First-principles data

aluminum nitride AlN, substitutional Cr impurity at the Al site, charge 0, spin 3/2, about Cs symmetry, nucleus: Al with 4 N at 1.89 to 1.90 Å, 3.11 Å from the atom with the most spin, mean of 2 alike | DD-PBE0 on HSE06 geometries | ²⁷Al quadrupolar coupling constant: 2.04 MHz | ∫(ρ↑ − ρ↓) dV over the atom's Voronoi cell: 0.007 electrons